Simulation summary

clean Ru(0001) surface, reaction Ru(tmm)(CO)3 → Ru(tmm)(CO)2* + CO* (Ru(tmm)(CO)3 = tricarbonyl(trimethylenemethane)ruthenium) at a full inhibitor layer of benzenethiol (bound by PhSH → C6H5* + S* + ½ H2; 1.9 per nm²), cell footprint 1.57 nm² by optB88-vdW//r2SCAN+rVV10 (remark: not checked against measurements; the inhibitors move aside, over an unknown barrier) -> E(adsorbed products) − E(separated reactants) -1.41 eV
BHOH* dissociation into BH* and OH* on Mo(111) by r2SCAN+rVV10//rev-vdW-DF2 (remark: not checked against measurements) -> reaction energy for separately adsorbed reactants and products -0.16 eV